Calculations on monoclinic C2H12Cl6N6Sn in C2/c with r2SCAN+rVV10 yield an electron effective mass of 1.40 m_e.
Calculations on monoclinic PuBi2Rb3S6 in C2/m with r2SCAN+rVV10 yield an electron effective mass of 13.00 m_e.
Calculations on SrHg(SeO3)2 in R-3 with r2SCAN meta-GGA yield an electron effective mass of 1.80 m_e.
Calculations on C6H12O12·2H2O in P-1 with r2SCAN+rVV10 yield an electron effective mass of 0.69 m_e.
With r2SCAN meta-GGA, we obtain for trigonal Ti2NpRb3O8 in P-3m1 an electron effective mass of 3.30 m_e.
With r2SCAN+U+rVV10, we obtain for monoclinic MoLiBr6 in C2/m an electron effective mass of 1.10 m_e.
Calculations on orthorhombic rubidium copper trichloride in Pbcn with r2SCAN+rVV10 yield an electron effective mass of 15.00 m_e.
Calculations on rhombohedral NbLaCa2O6 in R3 with r2SCAN meta-GGA yield an electron effective mass of 4.70 m_e.